* C (space group Fd-3m), (O<sub>C</sub>–Mg<sub>C</sub>) defect complex, charge +2, spin 1, about C3v symmetry, nucleus: C with 4 C at 1.52 to 1.55 Å, 2.32 Å from the atom with the most spin, mean of 3 alike: PBEsol on HSE06 geometries ¹³C Fermi contact term a 10.1 MHz, b(¹³C) (where A∥ = a + 2b) 2.46 MHz, spin-up minus spin-down electron count in the atom's Voronoi cell 0.036 electrons
* 4H-SiC (space group P6<sub>3</sub>mc), (Mg<sub>Si</sub>–Mg<sub>Si</sub>) defect complex, 4H polytype, charge +1, spin 5/2, on the hexagonal site of Si and the quasi-cubic site of Si, about Cs symmetry, nucleus: C with 3 Si at 1.86 Å and 1 Mg at 2.13 Å, 3.48 Å from the atom with the most spin, mean of 2 alike: r2SCAN on HSE06 geometries (remark: in a test radical the isotropic part was over 25% off the all-electron value) ¹³C Fermi contact term a 14.0 MHz, b(¹³C) (where A∥ = a + 2b) 8.96 MHz